According to optB88-vdW//rev-vdW-DF2, the Ir(hfac)(CO)2* → Ir(hfac)(CO)* + CO* step on an iridium(211) surface precovered with 2.2 silicon atoms per nm² (1.82 nm² cell, hfac: hexafluoroacetylacetonate) (remark: the same calculation in rev-vdW-DF2 missed its lab check on clean surfaces' barriers) has an activation energy from the adsorbed reactant of 0.08 eV and an ETS − E(gas-phase reactant) of -3.33 eV.

According to RPBE//rev-vdW-DF2, the reaction CH2C(O)CHCCCH* → CH2C(O)CHCC* + CH* on Rh(100) has an activation energy from the adsorbed reactant of 0.96 eV.

At the optB88-vdW//rev-vdW-DF2 level, the reaction Ru(CH2CHCH2)2(cod)* → Ru(CH2CHCH2)(cod)* + CH2CHCH2* on Ru(0001) precovered with 7.5 CO per nm² (1.59 nm² cell, cod: 1,5-cyclooctadiene) (remark: the same calculation in rev-vdW-DF2 missed its lab check on clean surfaces' barriers; the barrier may be too high, as the path starts above the reactants' lowest state; the saddle has no imaginary mode on a rigid slab; a lower path may have been missed; the saddle is mainly another motion than the bond's breaking) shows an activation energy from the adsorbed reactant of 0.71 eV.